formula  case  method  remark  transition level above valence band of bixbyite In2O3 (+4/+3) [eV]  transition level above valence band of bixbyite In2O3 (+3/+2) [eV]  transition level above valence band of bixbyite In2O3 (+2/+1) [eV]
N_O + H near the a-Al$_2$O$_3$/bixbyite-In$_2$O$_3$(001) interface  0.1 Å inside the bixbyite In$_2$O$_3$ layer, measured from interface 1  TASK  one site in one model; a metastable level in HSE06; the passivant doesn't stay bonded at the defect; includes a wider rearrangement of the stack; the same calculation in HSE06 missed its lab check  0.44  0.61  0.58